Computed values

HfZrO2S2 (Pmma) | HSE06 hybrid DFT | net spin moment 0.00 μ_B/atom
MgCoHfO4 (P4122, No. 91) | r2SCAN+U | net spin moment 0.00 μ_B/atom
KGaTa4Te4 (Immm) | r2SCAN+rVV10 | net spin moment 0.00 μ_B/atom
RaIrGa4 (Pmma) | r2SCAN meta-GGA | net spin moment 0.00 μ_B/atom